DFT results

Co on the Si site at the tetragonal MoSi2(110)‖β-Si3N4(0001) coincidence interface, solute coverage 1 atom per 0.53 nm², 3:1 coincidence cell, 29.9° rotation, Si3N4 strained 3.1% and 2.8% by r²SCAN (remark: not checked against measurements; an idealized interface, with no sites tried inside the Si3N4; the fracture surfaces are metastable) => free-surface segregation energy from a substitutional site in bulk MoSi2 (negative if bound) (solute on the MoSi2 fracture surface) -1.50 eV